{"compound": "gas-phase reaction GaPhCl2 → GaCl2 + Ph", "method": "PBE0-D3(BJ)", "R(Ga-C_LG) in the reactant, LG = leaving group [Å]": 1.916, "total Wiberg-Mayer bond order to the dissociating ligand": 0.88, "relaxed force constant of the cleaved bond, before cleavage [N/m]": 273, "Q_Bader(L), L = leaving ligand, reactant geometry [e]": -0.31, "vertical bond dissociation energy, electronic energy only [kJ mol⁻¹]": 366}